low-density amorphous structure of InGaZnO4 at 5.53 grams per cubic centimetre, Zn atom (bonded to 4 O at 1.91 to 2.12 Å), pristine structure from quench run 3 by HSE06 on r2SCAN geometries (remark: such values missed their lab check; a learned potential made the glass) → quadrupole coupling C_Q of ⁶⁷Zn 23.4 MHz